Calculations on BiTaO4 (I41/amd) with HSE06 hybrid DFT yield a density ρ of 7.991 g/cm3, a mean NN distance of 1.934 angstrom, a lattice parameter a of 7.451 angstrom, a c of 6.796 angstrom and a mean Ta–neighbor distance (4 nearest neighbors) of 1.847 angstrom. In experiments on BiTaO4 (phase not stated), the density is 9.149 g/cm³ (from XRD lattice parameters).

Calculations on V$_2$CoIrNi$_2$Si$_6$ (Pm) (SL with (m, n) = (1, 1)) with HSE06 hybrid DFT yield a density ρ of 6.539 g/cm3, a mean NN distance of 2.327 angstrom, a lattice parameter a of 6.647 angstrom, a b-axis length of 3.826 angstrom, a c of 6.764 angstrom and a β (conventional cell) of 109.4 °.

Calculations on LaAg$_2$AlPb (P4/mmm) (SL with (m, n) = (2, 2)) with r2SCAN meta-GGA yield a density ρ of 8.164 g/cm3, a mean NN distance of 2.835 angstrom, a lattice parameter a of 4.534 angstrom, a c of 11.65 angstrom, a mean Al–neighbor distance (5 nearest neighbors) of 2.611 angstrom and a mean Pb–neighbor distance (5 nearest neighbors) of 2.881 angstrom.

Calculations on NbAg (Cmme) with r2SCAN meta-GGA yield a density ρ of 9.492 g/cm3, a mean NN distance of 2.790 angstrom, a lattice parameter a of 3.485 angstrom, a b-axis length of 4.357 angstrom, a c of 9.253 angstrom and a mean Nb–neighbor distance (14 nearest neighbors) of 3.028 angstrom.

Calculations on BaSrCu$_2$Ge$_4$ (Amm2) (SL with (m, n) = (1, 1)) with r2SCAN meta-GGA yield a density ρ of 6.145 g/cm3, a mean NN distance of 2.687 angstrom, a lattice parameter a of 4.221 angstrom, a b-axis length of 4.568 angstrom, a c of 18.01 angstrom and a mean Ba–neighbor distance (15 nearest neighbors) of 3.436 angstrom.

With HSE06 hybrid DFT, we obtain for CsRbAgCuTe$_2$ (P$\bar{6}$m2) (SL with (m, n) = (2, 2)) a density ρ of 5.098 g/cm3, a mean NN distance of 3.092 angstrom, a lattice parameter a of 4.699 angstrom, a c of 21.97 angstrom, a mean Cs–neighbor distance (12 nearest neighbors) of 3.935 angstrom and a mean Rb–neighbor distance (12 nearest neighbors) of 3.788 angstrom.

Calculations on AgGa3AsPSe2 (Pm) (2 + 2 superlattice) with HSE06 hybrid DFT yield a density ρ of 5.174 g/cm3, a mean NN distance of 2.436 angstrom, a lattice parameter a of 7.903 angstrom, a b-axis length of 3.951 angstrom, a c of 11.94 angstrom and a β (conventional cell) of 90.01 °.

With DFT (PBEsol), we obtain for Sc$_3$TiPt$_2$ (P4/mmm) a density ρ of 8.784 g/cm3, a mean NN distance of 2.835 angstrom, a lattice parameter a of 3.295 angstrom, a c of 9.976 angstrom and a mean Pt–neighbor distance (13 nearest neighbors) of 2.981 angstrom.

Calculations on YScTa$_2$Ir$_4$Sb$_4$ (P2$_1$) (SL with (m, n) = (2, 2)) with r2SCAN meta-GGA yield a density ρ of 11.58 g/cm3, a mean NN distance of 2.635 angstrom, a lattice parameter a of 8.918 angstrom, a b-axis length of 6.303 angstrom, a c of 8.936 angstrom and a β (conventional cell) of 90.02 °.

Calculations on Sr$_6$Sn$_2$O (P$\bar{3}$m1) with DFT (PBEsol) yield a density ρ of 4.655 g/cm3, a mean NN distance of 2.787 angstrom, a lattice parameter a of 7.300 angstrom, a c of 6.022 angstrom and a mean nearest-neighbour (NN) separation for strontium of 2.548 angstrom.

Calculations on SnTeSe (P$\bar{3}$m1) (SL with (m, n) = (2, 2)) with rev-vdW-DF2 yield a density ρ of 6.450 g/cm3, a mean NN distance of 2.909 angstrom, a lattice parameter a of 4.156 angstrom, a c of 11.20 angstrom, a mean Se–neighbor distance (3 nearest neighbors) of 2.849 angstrom and a mean Te–neighbor distance (3 nearest neighbors) of 3.029 angstrom.

Calculations on V$_2$CoNiSi$_2$ (P$\bar{3}$m1) (SL with (m, n) = (2, 2)) with r2SCAN meta-GGA yield a density ρ of 6.504 g/cm3, a mean NN distance of 2.375 angstrom, a lattice parameter a of 3.974 angstrom, a c of 10.29 angstrom, a mean Ni–neighbor distance (3 nearest neighbors) of 2.305 angstrom and a mean Co–neighbor distance (3 nearest neighbors) of 2.308 angstrom.

Calculations on Mn2CoRhZn4 (P4/mmm) (1 + 1 superlattice) with DFT (PBEsol) yield a density ρ of 8.647 g/cm3, a mean NN distance of 2.601 angstrom, a lattice parameter a of 3.708 angstrom, a c of 7.446 angstrom, a mean Co–neighbor distance (12 nearest neighbors) of 2.604 angstrom and a mean Rh–neighbor distance (12 nearest neighbors) of 2.648 angstrom.

With r2SCAN meta-GGA, we obtain for HfZrGe$_4$ (Amm2) (SL with (m, n) = (1, 1)) a density ρ of 8.628 g/cm3, a mean NN distance of 2.672 angstrom, a lattice parameter a of 3.755 angstrom, a b-axis length of 3.797 angstrom, a c of 15.13 angstrom and a mean Hf–neighbor distance (10 nearest neighbors) of 2.874 angstrom.

Calculations on Cu3Ru3Ir2 (P-6m2) (1 + 1 superlattice) with r2SCAN meta-GGA yield a density ρ of 13.80 g/cm3, a mean NN distance of 2.641 angstrom, a lattice parameter a of 5.305 angstrom, a c of 4.337 angstrom, a mean Ru–neighbor distance (12 nearest neighbors) of 2.655 angstrom and a mean Cu–neighbor distance (12 nearest neighbors) of 2.653 angstrom.

Calculations on Zr$_3$Pb (P6$_3$/mmc) with r2SCAN meta-GGA yield a density ρ of 8.721 g/cm3, a mean NN distance of 3.173 angstrom, a lattice parameter a of 6.358 angstrom, a c of 5.230 angstrom and a mean Pb–neighbor distance (12 nearest neighbors) of 3.188 angstrom.